Calculated properties

| compound | space group | case | theory | remark | calculated bandgap [eV] | expt. |
|---|---|---|---|---|---|---|
| AuLaSTe | R-3m, No. 166 | - | HSE06+D3(BJ) | doubtful | 0.20 | - |
| isoferroplatinum (Pt3Fe) | - | -1.6% (001) biaxial strain | r2SCAN meta-GGA | not the ground state | 0.00 | - |
| Zr2PdAu3Al2 | P3m1 | - | r²SCAN+rVV10 | - | 0.00 | - |
| NbPt | Pm-3m | - | vdW-DF-cx | - | 0.00 | NbPt (phase not stated): band gap = 0 eV (a metal, no gap) |
| AlMg2SbN4 | Pmn2_1, No. 31 | - | HSE06 hybrid DFT | - | 3.14 | - |
| CdSr3O4 | Pm-3m, No. 221 | - | HSE06 hybrid DFT | - | 1.83 | - |
| GaAlZnPtSc4 | R3m, No. 160 | - | rev-vdW-DF2 | - | 0.00 | - |
| PbHg4SeTe4 | Imm2 | on the lattice of CdHg4SeTe4 | HSE06 hybrid DFT | - | 1.10 | - |